Within MACE-MPA-0 (machine-learned potential), Fe₅Mn₃ (Im3̄m, #229) is found to have a bulk elastic modulus of 108 GPa.
Within PET-OMat-S (machine-learned potential), CoFe₃Pt₄ (C2/m, #12) is found to have a G_H of 89.49 GPa, a Young's modulus (Voigt–Reuss–Hill average) of 231.8 GPa, a ν_H of 0.295, a polycrystalline longitudinal sound velocity of 4.521 km/s, an isotropic aggregate V_S of 2.437 km/s and a Debye temperature from elastic wave velocities of 337.1 K.
CrMo₂N₄V (P6̄m2, #187) was studied in MACE-MPA-0 (machine-learned potential), where its formation enthalpy equals -0.56 eV per atom.
Within MACE-MPA-0 (machine-learned potential), CoFeMnPd (P4mm, #99) is found to have a softest optical mode frequency at q = 0 (negative if unstable) of 128.8 cm⁻¹.